Calculated properties

[r²SCAN ΔSCF] zinc-blende CdTe, H interstitial defect next to substitutional Na on the Cd site, charge 0, atom: Te with 1 H at 1.66 Å and 3 Cd at 2.92 Å, 1.7 Å from the defect (remark: such values missed their lab check, which had only other elements): core-level Te 3d binding-energy shift (relative to the perfect crystal) = 0.96 eV, initial-state part of the Te 3d shift (relative to the perfect crystal) = 0.62 eV, final-state (screening) part of the Te 3d shift (relative to the perfect crystal) = 0.34 eV